First-principles data

According to r2SCAN, an O vacancy with added NH near the interface of amorphous SiO2 on amorphous InGaZnO4 (0.3 Å into the amorphous SiO2 from interface 1) (remark: one site in one model; the passivant doesn't stay bonded at the defect; includes a wider rearrangement of the stack; the same calculation in HSE06 missed its lab check) has an E(+3/+2) − EV, with EV of amorphous InGaZnO4 of 0.37 eV and an E(+2/0) − EV, with EV of amorphous InGaZnO4 of 0.84 eV.